Calculated properties

Task: estimate the HSE06 ΔSCF on r²SCAN geometries result for an O atom (neighbours Zn at 1.95 Å (which has 4 O), In at 2.06 Å (5 O), In at 2.13 Å (4 O); 2.65 Å from the defect) at an O vacancy holding two H (charge 0; as two H on metals; the missing O was bonded to 2 In and 2 Zn; nearest metals Zn at 1.9 Å, In at 2.4 Å, Zn at 2.6 Å, In at 2.8 Å and Zn at 3.0 Å) in amorphous In-Zn mixed oxide with a molar In-to-Zn ratio of 1:2 (remark: not checked against measurements; a learned potential made the glass).
Answer: core-electron binding energy shift ΔCEBE of O 1s from the O mean in the defect-free film -0.67 eV

Q: What does G0W0@ωB97X-D3(BJ)//ωB97X-D3(BJ) give for gaseous Co(CO)(NO)(thf) (name: carbonyl(nitrosyl)(tetrahydrofuran)cobalt) (remark: not checked against measurements; spin-contaminated)?
A: The electron binding energy of occupied level 1, numbered downward from the highest with degenerate levels taken together is 7.0 eV, the electron binding energy of occupied level 2, numbered downward from the highest with degenerate levels taken together is 7.3 eV, the electron binding energy of occupied level 3, numbered downward from the highest with degenerate levels taken together is 7.4 eV, the electron binding energy of occupied level 4, numbered downward from the highest with degenerate levels taken together is 7.4 eV, the electron binding energy of occupied level 5, numbered downward from the highest with degenerate levels taken together is 7.7 eV and the electron binding energy of occupied level 6, numbered downward from the highest with degenerate levels taken together is 8.3 eV.

Q: What does rev-vdW-DF2 give for the reaction Al(acac)(CH3)* → Al(acac)* + CH3* on Al/Cu-terminated θ-CuAl2(101) (acac: acetylacetonate) (remark: this method missed its lab check)?
A: The forward barrier E_a,fwd, referenced to the adsorbed reactant is 0.96 eV.

Task: estimate the r²SCAN+rVV10//rev-vdW-DF2 result for CH₂CCH(CH₂)O(ads) on Ir(100) (remark: the same calculation in rev-vdW-DF2 missed its lab check).
Answer: formation energy w.r.t. CH₄(g) + H₂O(g) + H₂(g) 3.41 eV

Task: estimate the HSE06 on r²SCAN geometries result for an In atom (bonded to 5 O; to 6 O without the defect; 3.64 Å from the defect) at interstitial H (charge -1; as a hydroxyl; nearest metals In at 2.6 Å, In at 2.7 Å, In at 2.7 Å, In at 3.0 Å and In at 3.1 Å) in amorphous In-Zn mixed oxide with a molar In-to-Zn ratio of 5:1 (remark: such values missed their lab check, which had only other elements; a learned potential made the glass; it may ionize in a larger cell; metals trap two of the electrons, and in HSE06 such forms are almost never as stable as charge +1; includes a lasting rearrangement of the glass).
Answer: ¹¹⁵In NQCC (C_Q) 201 MHz

Q: What does HSE06 ΔSCF on r²SCAN+rVV10 geometries give for a surface Ga atom (bonded to 3 As, and to N of the adsorbate; 0.4 Å below the adsorbate-free surface's top heavy atom) beside the adsorbed product of the step N2H4 → NHNH2* + H* (N2H4 dissociates at a bond to H) on clean (110)-oriented GaAs surface (coverage 0.74 per nm²) (remark: its lab check passed, but had no case like this; its calibration, in a metal, may not carry over; the product may have lower forms)?
A: The binding energy E_b of the gallium 2p3/2 level with respect to the vacuum level of the surface without adsorbates (calibrated to one measured line) is 1122.19 eV.

Q: What does DD-r²SCAN give for a Mg_C center in C [Fd3̄m] (net spin 1 μB at charge -1 and 0 μB at charge -2) (remark: such values missed their lab check)?
A: The PL FWHM (0 K, electron capture, initial charge -1) is 0.30 eV and the emission bandwidth at 0 K for hole capture by a center of charge -2 is 0.28 eV.

Q: What does RPBE//r²SCAN+rVV10 give for the reaction OH* + NH3 → NH2* + H2O (surface group's replacement) on hydroxylated anatase TiO2(001), with 4.7 terminal OH per nm² (1.28 nm² cell) (remark: not checked against measurements; a barrierless path may exist; the barrier may be largely the molecule's release from another site)?
A: The activation energy with respect to the adsorbed reactant is 1.43 eV, the E_TS relative to separated reactants is 1.24 eV, the energy barrier of the reverse surface reaction, from adsorbed products is 0.06 eV and the overall activation energy, largest rise from any state to a later one, with desorption included is 1.43 eV.